## WZ AlAs, uniaxially strained by -2% along [0001]
PBE0@PBE results
calculated Eg: 2.90 eV
lab value: unstrained AlAs (zincblende, F-43m): band gap = 2.15 eV (300 K, indirect, excitonic gap, photoluminescence)